First-principles data

At the r2SCAN+D4 level, La$_6$P$_2$Se$_3$S (No. 5) shows a density of states within about 0.4 eV of the Fermi level of 0.456 states/eV per atom and an energy of mixing from La3PSe2 and La3PS2 in the Immm structure of 2.890 meV/atom.

According to r²SCAN, Cs2PdCuCl6 (I4/mmm) has a density of states within about 0.4 eV of the Fermi level of 0.263 states/eV per atom.

At the HSE06+D3(BJ) level, NbSe$_2$ (niobium diselenide) (No. 194) shows a density of states within about 0.4 eV of the Fermi level of 0.479 states/eV per atom.

According to LDA, ordered Ba₀.₅Ca₀.₅InN (Imma, orthorhombic) has a density of states within about 0.4 eV of the Fermi level of 0.192 states/eV per atom.

According to r²SCAN, ScNiAl2 (P4/mmm) has a density of states within about 0.4 eV of the Fermi level of 0.648 states/eV per atom.

At the AM05 level, Nb$_2$Ru (No. 12) shows a density of states within about 0.4 eV of the Fermi level of 0.881 states/eV per atom.

According to HISS+SOC, AlB2-type NbB2 (P6/mmm) has a density of states within about 0.4 eV of the Fermi level of 0.285 states/eV per atom.

According to HSE06, YLuAgO$_2$ (No. 107) has a density of states within about 0.4 eV of the Fermi level of 0.153 states/eV per atom, a highest zone-centre vibration of the computed cell of 607.8 cm⁻¹ and an energy of mixing from Y2AgO2 and Lu2AgO2 in the I4/mmm structure of 1.702 meV/atom.

According to HSEsol, BaLaTe$_2$ (No. 12) has a density of states within about 0.4 eV of the Fermi level of 0.399 states/eV per atom.

According to HISS, LuAg$_2$In (No. 139) has a density of states within about 0.4 eV of the Fermi level of 0.257 states/eV per atom.

At the r2SCAN-L level, Mo$_4$Cr (No. 2) shows a density of states within about 0.4 eV of the Fermi level of 0.732 states/eV per atom.

According to optB86b-vdW, Ti4NiAg (P4/mmm) has a density of states within about 0.4 eV of the Fermi level of 0.801 states/eV per atom.

According to r2SCAN+rVV10, ZrTi$_3$Se$_8$ (No. 166) has a density of states within about 0.4 eV of the Fermi level of 0.218 states/eV per atom.

According to BEEF-vdW, SrCaPt$_2$Ga (No. 5) has a density of states within about 0.4 eV of the Fermi level of 0.448 states/eV per atom and an energy of mixing from Ca2Pt2Ga and Sr2Pt2Ga in the Immm structure of 9.413 meV/atom.

At the HSE12s level, Zr$_4$Nb$_4$Al$_3$Ga (No. 38) shows a density of states within about 0.4 eV of the Fermi level of 0.690 states/eV per atom.

At the rev-vdW-DF2 level, YZrB4 (P6/mmm) (1 + 1 superlattice) shows a density of states within about 0.4 eV of the Fermi level of 0.242 states/eV per atom.